Computed values

Compound	Space group	Case	Theory	Remark	Result	observed
monoclinic Be1 Cu2 Ge1 Se2 Te2	C2	-	OFR2	-	formation enthalpy -0.27 eV per atom	-
rhombohedral B1 Ga1 Ta2	R3m	-	r2SCAN+rVV10	doubtful: it includes the strain energy of another functional's geometry	formation enthalpy -0.51 eV per atom	-
tetragonal Ag1 Pd1 Y2	P4/mmm	-	HSE	doubtful: it includes the strain energy of another functional's geometry	formation enthalpy -0.68 eV per atom	-
cubic Ge3 Si5	P4̄3m	-	DFT-LDA	-	formation enthalpy 0.02 eV per atom	-
wurtzite cadmium selenide	P6₃mc	-	HSE06@PBE	-	computed Eg^dir 1.388 eV	band gap 1.74 eV (300 K)
tetragonal Cs1 H1 Rb2 Te1	P4/mmm	-	DFT-LDA	-	formation enthalpy -0.74 eV per atom	-
Ga2AlPAs2	I-4m2	at 0.5 GPa	GGA-PBEsol	-	volume 21.7 Å^3/atom	-
MoP	P-6m2	-	vdW-DF-cx	-	density of states N(E) averaged over approximately EF ± 0.4 eV 0.416 states/eV per atom	-
monoclinic Cs1 I4 K2 Tl1	P2/m	-	HSE	without LO-TO splitting	highest optical phonon frequency at Γ 109 cm^-1	-
trigonal Ge1 Si2	P3̄m1	-1.5% (0001) biaxial strain	WC	-	computed Eg^dir 1.284 eV	-
trigonal As1 B1 In1 P1	P3m1	-	GGA-PBEsol	-	elastic stiffness constant C33 234.8 GPa; elastic stiffness constant C44 38.86 GPa; νH 0.266; Vickers hardness HV from an empirical formula 6.944 GPa; polycrystalline longitudinal sound velocity 5.350 km s⁻¹; shear sound speed (polycrystalline) 3.021 km s⁻¹	-
LiZrAsO5	C2/c	-	HSE	without LO-TO splitting	highest optical phonon frequency at Γ 946 cm^-1	-
rhombohedral Al1 In2 N7 Sc4	R3m	-	GGA-PBEsol	-	directional harmonic mean hole mass ⟨1/mh*⟩⁻¹ 0.517 mₑ; isotropic shear modulus μ (Hill approximation) 129.1 GPa; aggregate Young's modulus Y (VRH) 320.9 GPa; elastic stiffness constant C11 402.9 GPa; elastic stiffness constant C12 123.6 GPa	-
Ga4AlP5	I-4	on the lattice of Ga4AlAs5	r²SCAN	-	average nearest-neighbor distance ⟨dNN⟩ 2.454 Å; average nearest-neighbor distance at the 4-coordinate P site 2.455 Å	-
monoclinic Cs2 Ge2 S2 Se2 Sr1	C2/m	-	r²SCAN	-	directional harmonic mean hole mass ⟨1/mh*⟩⁻¹ 0.638 mₑ	-
tetragonal At1 H2 Na3	I4/mmm	under biaxial strain of +2% in the (001) plane, other dimensions fixed	r²SCAN	-	computed Eg^dir 4.046 eV	-
orthorhombic As3 Ga4 Sb1	Amm2	-	DFT-LDA	doubtful: it includes the strain energy of another functional's geometry	formation enthalpy -0.23 eV per atom	-
tetragonal Bi2 Ca4 O1	I4/mmm	[100]–[001] shear strain: +4.5%	DSH	-	computed Eg^dir 2.009 eV	-
orthorhombic As1 Be2 P1 Ra1	Cmcm	-	r²SCAN	-	me* 0.47 mₑ	-
orthorhombic Hg1 S2 Zn1	Pna2₁	under biaxial strain of +2% in the (001) plane, other dimensions fixed	HSE	without LO-TO splitting	highest optical phonon frequency at Γ 305 cm^-1	-
rhombohedral Mg1 Sc2 Te4	R3̄m	-	HSE06+D3	-	crystal density 5.117 g/cc; average nearest-neighbor distance ⟨dNN⟩ 2.871 Å; lattice constant a 4.137 Å; cell length c 41.03 Å; average nearest-neighbor distance at the 6-coordinate Sc site 2.943 Å	-
tetragonal Al2 In2 P1 Sb3	P4̄m2	-	DFT-LDA	-	me* 0.05 mₑ	-
tetragonal Al1 V1 Zn2	P4/mmm	keeping the NbZn₂Al lattice	r²SCAN	-	average nearest-neighbor distance ⟨dNN⟩ 2.750 Å; average nearest-neighbor distance at the 12-coordinate V site 2.770 Å	-
rhombohedral Pb2 Se1 Te1	R3̄m	-3% (0001) biaxial strain	GGA-PBEsol	-	E(ε) − E(0) 12.26 meV/atom; mean in-plane normal stress in the tension-positive convention -2.175 GPa	-